Computed values

Q: What does PBEsol ΔSCF on r2SCAN+rVV10 geometries give for a C atom (in a molecule with no bond to the surface; bonded to 2 H, C and S) of intact adsorbed BuSH on SiO2 (amorphous, 4.1 surface OH per nm²) (adsorption density 0.69 nm⁻²) (remark: not checked against measurements; one small patch, and a learned potential made the glass; the surface is metastable, as it has a lower form)?
A: The core-level C 1s binding-energy shift (relative to C bonded to 2 H, C and S in gaseous BuSH) is -0.04 eV.

Q: What does PBEsol ΔSCF on r2SCAN+rVV10 geometries give for a C atom (bonded to 2 O and C) of intact adsorbed tBuCOOH on hydroxylated m-HfO2(-111) slab with 2.3 singly coordinated and 2.3 bridge-bonded OH groups per nm² of surface (adsorption density 0.76 nm⁻²) (remark: not checked against measurements; at best metastable, as a reacted form is lower; less sure, as electrons probably drifted into a level that the hole pulls down)?
A: The core-level C 1s binding-energy shift (relative to C bonded to 2 O and C in gaseous tBuCOOH) is -0.79 eV.

Task: estimate the r2SCAN ΔSCF on r2SCAN+rVV10 geometries result for a C atom (bonded to 3 H and Al) of intact adsorbed AlMe2Cl on pristine RuAl(110) (adsorption density 1.00 nm⁻²) (remark: not checked against measurements; at best metastable, as a reacted form is lower).
Answer: core-level C 1s binding-energy shift (relative to C bonded to 3 H and Al in gaseous AlMe2Cl, after adding the adsorbate-free surface's work function) -2.12 eV, initial-state part of the C 1s shift (relative to C bonded to 3 H and Al in gaseous AlMe2Cl, after adding the adsorbate-free surface's work function) -0.11 eV and final-state (screening) part of the C 1s shift (relative to C bonded to 3 H and Al in gaseous AlMe2Cl, after adding the adsorbate-free surface's work function) -2.01 eV

Task: estimate the PBEsol ΔSCF on r2SCAN+rVV10 geometries result for a C atom (in C2H5; bonded to 3 H and C) of reacted ZnEt2 (split into C2H5Zn (on O) and C2H5 (on Al)) on Al2O3 (amorphous, 7.2 surface OH per nm²) (adsorption density 0.45 nm⁻²) (remark: not checked against measurements; one small patch, and a learned potential made the glass; the surface is metastable, as it has a lower form; other products may be lower).
Answer: core-level C 1s binding-energy shift (relative to C bonded to 3 H and C in gaseous ZnEt2) -0.94 eV

Q: What does r2SCAN ΔSCF on r2SCAN+rVV10 geometries give for a C atom (in C3H5O2; bonded to 2 H and 2 C) of reacted EtCOOH (split into C3H5O2 (on Ti) and H (on Ti)) on pristine TiN(100) (adsorption density 0.86 nm⁻²) (remark: not checked against measurements; other products may be lower; the hole is probably overscreened in this small cell; a charge-transfer final state, so the main line may lie higher)?
A: The core-level C 1s binding-energy shift (relative to C bonded to 2 H and 2 C in gaseous EtCOOH, after adding the adsorbate-free surface's work function) is -2.46 eV and the final-state (screening) part of the C 1s shift (relative to C bonded to 2 H and 2 C in gaseous EtCOOH, after adding the adsorbate-free surface's work function) is -1.53 eV.

Task: estimate the r2SCAN ΔSCF on HSE06 geometries result for a C atom (bonded to 3 Si at 1.79 to 1.80 Å; 2.0 Å from the defect's centre; 5.9 Å into the 4H-SiC from the interface at the C face (000-1) of 4H-SiC) at a Si vacancy (charge -2; spin moment 2 μB; 3.9 Å into the 4H-SiC from the interface at the C face (000-1) of 4H-SiC) in a stack of SiO2/4H-SiC (polar faces, model 4) (remark: atoms' shifts narrowly missed their lab check; one small model of the interface; the mean of any spin-split line).
Answer: core-level C 1s binding-energy shift (relative to the same atom without the defect) -2.55 eV

Task: estimate the r2SCAN ΔSCF on r2SCAN+rVV10 geometries result for a C atom (bonded to 3 H and C; one of 4 alike) of intact adsorbed Hf(NEtMe)4 on bare Ru(0001) (coverage 0.63 per nm²) (remark: not checked against measurements).
Answer: core-level C 1s binding-energy shift (relative to C bonded to 3 H and C in gaseous Hf(NEtMe)4, after adding the adsorbate-free surface's work function) -0.35 eV, initial-state part of the C 1s shift (relative to C bonded to 3 H and C in gaseous Hf(NEtMe)4, after adding the adsorbate-free surface's work function) 1.89 eV and final-state (screening) part of the C 1s shift (relative to C bonded to 3 H and C in gaseous Hf(NEtMe)4, after adding the adsorbate-free surface's work function) -2.24 eV

Q: What does PBEsol ΔSCF on r2SCAN+rVV10 geometries give for a C atom (in C5H9N2, which has no bond to the surface; bonded to 3 H and N; C-N 1.45 Å) of reacted 1,3-dimethylimidazol-2-ylidene (turned into C5H9N2 (with H from the slab, with no bond to the surface)) on Si(100)-(2×1) with one OH and one H coadsorbed on each dimer in a non-alternating arrangement along the row (adsorption density 0.85 nm⁻²) (remark: not checked against measurements; other products may be lower)?
A: The core-level C 1s binding-energy shift (relative to C bonded to 3 H and N in gaseous IMe) is 0.38 eV.